Calculated properties

* monoclinic LiYW2O8 (space group P2/c), p-type carriers: r²SCAN with spin–orbit coupling S (900 K, doping 1e+18 cm⁻³) 819 uV/K, S (900 K, doping 1e+19 cm⁻³) 621 uV/K, S (900 K, doping 1e+20 cm⁻³) 423 uV/K, S (900 K, doping 1e+21 cm⁻³) 230 uV/K
* cubic MgS2 (space group Pa-3), electrons in the conduction band: r²SCAN with spin–orbit coupling S (900 K, doping 1e+18 cm⁻³) -809 uV/K, S (900 K, doping 1e+19 cm⁻³) -610 uV/K, S (900 K, doping 1e+20 cm⁻³) -413 uV/K, S (900 K, doping 1e+21 cm⁻³) -220 uV/K
* trigonal MgZn2F6 (space group P-31m), p-type carriers: HSE06 with spin–orbit coupling S (900 K, doping 1e+18 cm⁻³) 873 uV/K, S (900 K, doping 1e+19 cm⁻³) 675 uV/K, S (900 K, doping 1e+20 cm⁻³) 477 uV/K, S (900 K, doping 1e+21 cm⁻³) 283 uV/K
* monoclinic Bi3CuS5 (space group C2/m), electrons in the conduction band: HSE06 with spin–orbit coupling S (900 K, doping 1e+18 cm⁻³) -59 uV/K, S (900 K, doping 1e+19 cm⁻³) -171 uV/K, S (900 K, doping 1e+20 cm⁻³) -162 uV/K, S (900 K, doping 1e+21 cm⁻³) -51 uV/K
* monoclinic C6H10CdCl4N2 (space group P21/c), electrons in the conduction band: HSE06 with spin–orbit coupling S (900 K, doping 1e+18 cm⁻³) -628 uV/K, S (900 K, doping 1e+19 cm⁻³) -430 uV/K, S (900 K, doping 1e+20 cm⁻³) -234 uV/K, S (900 K, doping 1e+21 cm⁻³) -54 uV/K
* Na2PdF4 (space group P21/c), holes: HSE06 with spin–orbit coupling S (900 K, doping 1e+18 cm⁻³) 802 uV/K, S (900 K, doping 1e+19 cm⁻³) 603 uV/K, S (900 K, doping 1e+20 cm⁻³) 404 uV/K, S (900 K, doping 1e+21 cm⁻³) 202 uV/K
* lautite (CuAsS), p-type carriers: r²SCAN with spin–orbit coupling (remark: The undoped crystal's own electrons and holes change the coefficient by 10 μV/K or more up to 10¹⁹ per cm³ at 300 K, up to 10²⁰ at 600 K and up to 10²⁰ at 900 K, and the second set's often at heavier doping and lower temperature too. Those values, of which some even have their sign reversed, hang on the overlap, and on giving electrons and holes the same relaxation time. r2SCAN can close a real gap. HSE06 gives these bands a gap of 0.57 eV) S (900 K, doping 1e+18 cm⁻³) -60 uV/K, S (900 K, doping 1e+19 cm⁻³) -50 uV/K, S (900 K, doping 1e+20 cm⁻³) 45 uV/K, S (900 K, doping 1e+21 cm⁻³) 108 uV/K
* rhombohedral CsTbS2 (space group R-3m), p-type carriers: HSE S (900 K, doping 1e+18 cm⁻³) 753 uV/K, S (900 K, doping 1e+19 cm⁻³) 555 uV/K, S (900 K, doping 1e+20 cm⁻³) 360 uV/K, S (900 K, doping 1e+21 cm⁻³) 186 uV/K
* rhombohedral AgTi2(PO4)3 (space group R-3c), p-type carriers: HSE06 with spin–orbit coupling S (900 K, doping 1e+18 cm⁻³) 801 uV/K, S (900 K, doping 1e+19 cm⁻³) 603 uV/K, S (900 K, doping 1e+20 cm⁻³) 405 uV/K, S (900 K, doping 1e+21 cm⁻³) 206 uV/K
* cubic ordered Sr0.75Ca0.25O (space group Pm-3m), p-type carriers: r²SCAN with spin–orbit coupling S (900 K, doping 1e+18 cm⁻³) 903 uV/K, S (900 K, doping 1e+19 cm⁻³) 705 uV/K, S (900 K, doping 1e+20 cm⁻³) 507 uV/K, S (900 K, doping 1e+21 cm⁻³) 313 uV/K
* cubic AuCdSb (space group F-43m), p-type carriers: HSE06 with spin–orbit coupling S (900 K, doping 1e+18 cm⁻³) 7 uV/K, S (900 K, doping 1e+19 cm⁻³) 7 uV/K, S (900 K, doping 1e+20 cm⁻³) 7 uV/K, S (900 K, doping 1e+21 cm⁻³) 9 uV/K
* orthorhombic Ag3SbS4 (space group Pmn21), electrons in the conduction band: r²SCAN with spin–orbit coupling (remark: The undoped crystal's own electrons and holes change the coefficient by 10 μV/K or more up to 10¹⁸ per cm³ at 900 K, and the second set's often at heavier doping and lower temperature too. Those values hang on the gap, and on giving electrons and holes the same relaxation time. r2SCAN usually makes a gap too narrow. HSE06 gives these bands a gap of 1.20 eV) S (900 K, doping 1e+18 cm⁻³) -251 uV/K, S (900 K, doping 1e+19 cm⁻³) -209 uV/K, S (900 K, doping 1e+20 cm⁻³) -88 uV/K
* half-Heusler ZrNiGe (space group F-43m), p-type carriers: r²SCAN with spin–orbit coupling (remark: The undoped crystal's own electrons and holes change the coefficient by 10 μV/K or more up to 10¹⁸ per cm³ at 600 K and up to 10¹⁹ at 900 K, and the second set's often at heavier doping and lower temperature too. Those values, of which some even have their sign reversed, hang on the gap, and on giving electrons and holes the same relaxation time. HSE06 gives these bands a gap of 0.82 eV) S (900 K, doping 1e+18 cm⁻³) -14 uV/K, S (900 K, doping 1e+19 cm⁻³) 445 uV/K, S (900 K, doping 1e+20 cm⁻³) 377 uV/K, S (900 K, doping 1e+21 cm⁻³) 195 uV/K
* CuNbF6 (space group Fm-3m), electrons: HSE06 with spin–orbit coupling (remark: The electrons are so heavy that they may hop rather than move in bands, which the calculation assumes) S (900 K, doping 1e+18 cm⁻³) -849 uV/K, S (900 K, doping 1e+19 cm⁻³) -693 uV/K, S (900 K, doping 1e+20 cm⁻³) -495 uV/K, S (900 K, doping 1e+21 cm⁻³) -295 uV/K
* rhombohedral SbSiSe3 (space group R-3), p-type carriers: r²SCAN with spin–orbit coupling (remark: The undoped crystal's own electrons and holes change the coefficient by 10 μV/K or more up to 10¹⁹ per cm³ at 900 K, and the second set's often at heavier doping and lower temperature too. Those values hang on the gap, and on giving electrons and holes the same relaxation time. r2SCAN usually makes a gap too narrow. HSE06 gives these bands a gap of 0.89 eV) S (900 K, doping 1e+18 cm⁻³) 201 uV/K, S (900 K, doping 1e+19 cm⁻³) 415 uV/K, S (900 K, doping 1e+20 cm⁻³) 237 uV/K, S (900 K, doping 1e+21 cm⁻³) 92 uV/K
* tetragonal La2Ag2O2TeSe (space group P4mm), p-type carriers: HSE06 with spin–orbit coupling S (900 K, doping 1e+18 cm⁻³) 636 uV/K, S (900 K, doping 1e+19 cm⁻³) 440 uV/K, S (900 K, doping 1e+20 cm⁻³) 257 uV/K, S (900 K, doping 1e+21 cm⁻³) 126 uV/K
* Sr3Ga3TaSi2O14 (space group P321), electrons: r²SCAN with spin–orbit coupling S (900 K, doping 1e+18 cm⁻³) -641 uV/K, S (900 K, doping 1e+19 cm⁻³) -444 uV/K, S (900 K, doping 1e+20 cm⁻³) -254 uV/K, S (900 K, doping 1e+21 cm⁻³) -97 uV/K
* orthorhombic CaIn2O4 (space group Cmcm), electrons in the conduction band: r²SCAN with spin–orbit coupling S (900 K, doping 1e+18 cm⁻³) -469 uV/K, S (900 K, doping 1e+19 cm⁻³) -274 uV/K, S (900 K, doping 1e+20 cm⁻³) -109 uV/K
* triclinic C12H24MgO2 (space group P-1), p-type carriers: HSE06 with spin–orbit coupling (remark: The holes are so heavy that they may hop rather than move in bands, which the calculation assumes) S (900 K, doping 1e+18 cm⁻³) 720 uV/K, S (900 K, doping 1e+19 cm⁻³) 522 uV/K, S (900 K, doping 1e+20 cm⁻³) 322 uV/K, S (900 K, doping 1e+21 cm⁻³) 117 uV/K
* trigonal ordered CdTe0.5Se0.5 (space group P3m1), p-type carriers: HSE06 with spin–orbit coupling S (900 K, doping 1e+18 cm⁻³) 498 uV/K, S (900 K, doping 1e+19 cm⁻³) 375 uV/K, S (900 K, doping 1e+20 cm⁻³) 195 uV/K, S (900 K, doping 1e+21 cm⁻³) 74 uV/K
* Li3TaO4 (space group P2/c), holes: HSE06 with spin–orbit coupling S (900 K, doping 1e+18 cm⁻³) 868 uV/K, S (900 K, doping 1e+19 cm⁻³) 669 uV/K, S (900 K, doping 1e+20 cm⁻³) 471 uV/K, S (900 K, doping 1e+21 cm⁻³) 276 uV/K
* hexagonal Ca2CuZn2P3 (space group P63/mmc), p-type carriers: r²SCAN with spin–orbit coupling (remark: The undoped crystal's own electrons and holes change the coefficient by 10 μV/K or more up to 10¹⁹ per cm³ at 600 K and up to 10¹⁹ at 900 K, and the second set's often at heavier doping and lower temperature too. Those values hang on the gap, and on giving electrons and holes the same relaxation time. r2SCAN usually makes a gap too narrow. HSE06 gives these bands a gap of 0.88 eV) S (900 K, doping 1e+18 cm⁻³) 43 uV/K, S (900 K, doping 1e+19 cm⁻³) 155 uV/K, S (900 K, doping 1e+20 cm⁻³) 195 uV/K
* Ca2As (space group I4/mmm), electrons: HSE06 with spin–orbit coupling S (900 K, doping 1e+18 cm⁻³) -145 uV/K, S (900 K, doping 1e+19 cm⁻³) -169 uV/K, S (900 K, doping 1e+20 cm⁻³) -216 uV/K, S (900 K, doping 1e+21 cm⁻³) -90 uV/K
* orthorhombic BaY2MgO5 (space group Immm), electrons in the conduction band: HSE06 with spin–orbit coupling S (900 K, doping 1e+18 cm⁻³) -605 uV/K, S (900 K, doping 1e+19 cm⁻³) -408 uV/K, S (900 K, doping 1e+20 cm⁻³) -218 uV/K, S (900 K, doping 1e+21 cm⁻³) -82 uV/K